With r2SCAN+rVV10, we obtain for the reaction GaCl3(g) → GaCl2* + Cl* (dissociative adsorption) at two neighbouring top atoms (bare Si and bare Si) on otherwise H-terminated Si(111) (periodic surface cell, 1.15 nm²) a difference in zero-point energy between the product and the separated reactants (product minus reactants) of 0.03 eV. With r2SCAN+rVV10, we obtain for the reaction Cl* + H* → HCl(g) (recombinative desorption) at the two atoms of one dimer (Si-Cl and Si-H) on otherwise hydrogen-covered Si0.5Ge0.5(001)-(2×1) surface (periodic surface cell, 2.46 nm²) (remark: one random arrangement of the alloy) a zero-point correction to ΔE_rxn, to the separated products of -0.08 eV.